With HSE06-D3(BJ)//r²SCAN+rVV10, we obtain for the etch step (*Ge)3GeF + H2O(g) → (*Ge)2GeF(OH) + *GeH (H2O breaking the Ge-Ge back bond) on Ge(111) with one F on each top Ge atom (1.25 nm^2 surface supercell) (remark: r2SCAN+rVV10 missed its lab check on barriers) a reaction barrier with respect to the adsorbed reactant of 2.01 eV, a ΔETS (relative to the separated reactants) of 1.55 eV and a reverse activation energy of 0.88 eV.